Computed values

formula; case; theory; remark; result
wurtzite-structure AlN with 16.7% of its cation sites occupied by La; cell and ions relaxed to zero stress, single Al40La8N48 SQS cell; HSE06; the same calculation in r2SCAN+rVV10 missed its lab check; "optical permittivity perpendicular to c 4.90; optical permittivity along c 5.02"
the gas-phase ligand exchange Si(OCH3)4 + SiH2Cl2 → SiCl(OCH3)3 + SiH2ClOCH3; -; ωB97M-V//ωB97X-D3(BJ); not checked against measurements; "reaction enthalpy at 298 K -4.8 kJ/mol; Gibbs energy of reaction at 100 °C and 1 bar -9.8 kJ/mol; Gibbs energy of reaction at 200 °C and 1 bar -11.5 kJ/mol; Gibbs energy of reaction at 300 °C and 1 bar -13.2 kJ/mol; Gibbs energy of reaction at 400 °C and 1 bar -15.0 kJ/mol"
otherwise H-covered Si(001)-2×1; "reaction SiH2Cl2(g) → SiH2Cl* + Cl* (dissociative adsorption; SiH2Cl goes to the Sn atom and Cl to the Si atom) at the two atoms of one dimer (bare Si and bare Sn), 2.36 nm² cell"; HSE06-D3(BJ)//r2SCAN+rVV10; not checked against measurements; "adsorption energy before reaction (negative if bound) -0.54 eV; reaction energy (from the separated reactants to the product) -1.98 eV"
the gas-phase ion-pair formation e⁻ + AlMe(AsH3) → Al(AsH3)⁺ + CH3⁻ + e⁻; -; PBE0-D3(BJ)//ωB97X-D3(BJ); not checked against measurements; thermochemical threshold energy at 0 K 8.36 eV
wurtzite GaN with Sc on 41.7% of the cation sites; (0001) film at +2% biaxial strain, one quasi-random Ga28Sc20N48 cell; LDA; not checked against measurements; longitudinal sound speed along c at open circuit 6.51 km/s
H-terminated Si(001)-(2×1); reaction H(g) + H* → H2(g) (abstraction by a radical) at a surface Ge atom next to Ge, 2.36 nm² slab cell; r2SCAN+rVV10; -; zero-point correction to the reaction energy (from the separated reactants to the separated products) 0.07 eV
monoclinic HfO2 (P21/c) with 6.25% of its metal sites occupied by Sn and 3.12% of its O sites empty, the vacancies being uncompensated; cell and ions relaxed to zero stress, single Hf30Sn2O62 SQS cell; r2SCAN+rVV10; -; "mean Born effective charge of Sn 3.33 e; mean Born effective charge of Hf 5.17 e; mean Born effective charge of O -2.61 e"
clean (10-10) face of beta-Si3N4; etch step HCl(g) → Cl (on 1 Si) + H (on 1 N) (HCl splitting its H-Cl bond, starting over Si and N), periodic slab with a lateral area of 1.32 nm²; RPBE//r2SCAN+rVV10; not checked against measurements; adsorption energy before reaction (negative if bound) -0.28 eV
OH⁺ + InH(OH) + 2e⁻ fragmentation channel of gas-phase InH(OH)2 under electron impact; -; PBE0-D3(BJ)//ωB97X-D3(BJ); not checked against measurements; thermochemical threshold energy at 0 K 16.54 eV
formation of the As(CF3)2⁻ product ion from gas-phase As(CF3)3⁻ by CF3 loss; -; ωB97M-V//ωB97X-D3(BJ); not checked against measurements; dissociation energy at 0 K 0.94 eV
(100) AgCl; reaction Ag(PMe3)2* + Cl* → Ag vacancy + AgCl(PMe3)2(g) at a top Ag atom (originally bonded to 4 Cl), lateral cell area of 1.81 nm²; rev-vdW-DF2//r2SCAN+rVV10; "not checked against measurements; a state is an ion pair, not a neutral adsorbed molecule; a state may be metastable; the whole slab distorted, so it may not be the real surface"; desorption energy of the etch product 2.01 eV
reaction Ru(tmm)(CO)3* → Ru(CO)3* + tmm* on Al-terminated RuAl(100); tmm: trimethylenemethane; RPBE//rev-vdW-DF2; DFT didn't follow the whole path; "activation barrier from the adsorbed reactant 0.30 eV; energy of the transition state relative to the gas-phase reactant 0.05 eV"
SiCl2N(C(CH3)(NCH(CH3)2))(CH(CH3)2)* → SiClN(C(CH3)(NCH(CH3)2))(CH(CH3)2)* + Cl* on the Ni-terminated δ-Ni2Si(100) surface (axes b < a < c); -; harmonic transition-state theory on optB88-vdW//rev-vdW-DF2; "the same calculation in rev-vdW-DF2 missed its lab check on barriers; the barrier may be too low, as DFT didn't follow the whole path"; "log10 of the forward rate constant in s⁻¹ (200 °C) 10.7; log10 of the forward rate constant in s⁻¹ (300 °C) 11.1; log10 of the forward rate constant in s⁻¹ (400 °C) 11.4; log10 of the backward rate constant in s⁻¹ (300 °C, per site at unit coverages) 8.1"
the gas-phase ion-pair formation e⁻ + CuCl(OH) → Cu(OH)⁺ + Cl⁻ + e⁻; -; PBE0-D3(BJ)//ωB97X-D3(BJ); not checked against measurements; thermochemical threshold energy at 0 K 8.91 eV
amorphous In-Ga-Zn oxide (In:Ga:Zn = 2:1:1); "O atom (bonded to 2 In and 1 Ga; to 2 In, 1 Ga and 1 Zn without the defect; 4.00 Å from the defect) at an O vacancy holding one H (charge +1; as H on metal; the missing O was bonded to 3 In and 1 Zn; nearest metals In at 1.9 Å, In at 2.2 Å, In at 2.3 Å, Ga at 3.5 Å and Zn at 3.5 Å)"; r2SCAN; "not checked against measurements; a learned potential made the glass; includes a lasting rearrangement of the glass; without the cell's charged background, about 0.2 eV higher per unit of positive charge; with the core hole its sign may differ"; "initial-state O 1s binding-energy shift (relative to its element's mean in the defect-free film) 0.30 eV; initial-state O 1s binding-energy shift (relative to the same atom without the defect) -0.08 eV"
COOH(ads) → COH(ads) + O(ads) on the Ru(0001) surface; -; harmonic transition-state theory on r2SCAN+rVV10//rev-vdW-DF2; the same calculation in rev-vdW-DF2 missed its lab check on barriers; "log10 of the forward rate constant in s⁻¹ (200 °C) 0.3; log10 of the forward rate constant in s⁻¹ (300 °C) 2.5; log10 of the forward rate constant in s⁻¹ (400 °C) 4.1; log10 of the backward rate constant in s⁻¹ (300 °C, per site at unit coverages) -5.9"